DFT results

At the DFT-HSE06 level, orthorhombic Ta$_{3}$W$_{3}$Li$_{4}$ [Amm2, orthorhombic] (remark: doubtful: the cell and its end members may not have kept one structure) shows a ΔE$_{mix}$ vs. I4/mmm Ta$_{3}$Li$_{2}$ and I4/mmm W$_{3}$Li$_{2}$ of 48.56 meV/atom.